First-principles data

[r²SCAN+U] hexagonal CsMnF3 in P63/mmc: shear modulus = 26 GPa, Young's modulus = 67 GPa